{"formula": "tetragonal Hg₂SnSiAs₄", "sg": "I4̄2m", "xc": "PET-MAD-S 1.6 (machine-learned potential)", "ΔEf [eV atom⁻¹]": -0.02}
{"formula": "Zr2Sc4FeAs2", "sg": "Amm2", "xc": "SevenNet-0 (machine-learned potential)", "remark": "doubtful: it relaxed to a cell whose proportions differ from the given one's by over 8%", "ΔEf [eV atom⁻¹]": -0.75}
{"formula": "orthorhombic MnPtCo₄", "sg": "Cmmm", "xc": "HSE06", "ΔEf [eV atom⁻¹]": -0.33}
{"formula": "monoclinic C₁₂Cl₈N₄Se₂", "sg": "C2/m", "xc": "LDA", "remark": "doubtful: it includes the strain energy of another functional's geometry", "ΔEf [eV atom⁻¹]": 0.19}
{"formula": "tetragonal TiMo₂SiN₂", "sg": "P4mm", "xc": "PET-OMat-S (machine-learned potential)", "ΔEf [eV atom⁻¹]": -0.31}
{"formula": "tetragonal LaAg₂AlPb", "sg": "I4₁/amd", "xc": "PBEsol", "ΔEf [eV atom⁻¹]": -0.33}
{"formula": "orthorhombic Au₃BrI₂", "sg": "Imm2", "xc": "PBEsol", "ΔEf [eV atom⁻¹]": -0.02}
{"formula": "tetragonal Mn₃Co₄", "sg": "I4mm", "xc": "r²SCAN", "ΔEf [eV atom⁻¹]": -0.10}
{"formula": "tetragonal HfCo₄Ge₃", "sg": "I4/mmm", "xc": "PBEsol", "ΔEf [eV atom⁻¹]": -0.31}
{"formula": "monoclinic SrZn₅Se₆", "sg": "C2/m", "xc": "vdW-DF2", "remark": "doubtful: it includes the strain energy of another functional's geometry", "ΔEf [eV atom⁻¹]": -0.73}
{"formula": "rhombohedral Ag₂F₃", "sg": "R3̄c", "case": "initial space group R3̄c", "xc": "SCAN", "remark": "doubtful: it includes the strain energy of another functional's geometry", "ΔEf [eV atom⁻¹]": -1.22}
{"formula": "tetragonal Fe₂Co₄AlSi", "sg": "P4/nmm", "xc": "PBEsol", "ΔEf [eV atom⁻¹]": -0.39}
{"formula": "tetragonal Mg₃LaHf₂", "sg": "P4/mmm", "xc": "mBEEF", "ΔEf [eV atom⁻¹]": 0.13}
{"formula": "tetragonal Ru₃ZnSi₂", "sg": "P4/mmm", "xc": "LDA", "remark": "doubtful: it includes the strain energy of another functional's geometry", "ΔEf [eV atom⁻¹]": -0.54}
{"formula": "monoclinic La₆P₃As₂Bi", "sg": "C2/m", "xc": "PET-OMat-S (machine-learned potential)", "ΔEf [eV atom⁻¹]": -1.46}
{"formula": "monoclinic Ta₄NbV₃Fe₄", "sg": "P2/m", "xc": "OFR2", "ΔEf [eV atom⁻¹]": -0.13}